* Ag4Br3I [I-42m]: LDA V/N 29.3 A^3/atom
* monoclinic Rb2CP2 [C2/m, No. 12]: optB86b-vdW (remark: doubtful) hole conductivity effective mass (directional harmonic mean) 1.292 mₑ
* ZrSi2C3 [Imm2]: GW (G₀W₀@r2SCAN) calculated min. direct gap 0.840 eV
* monoclinic Sn2OBr2 [C2/m, No. 12]: optB86b-vdW hole conductivity effective mass (directional harmonic mean) 0.709 mₑ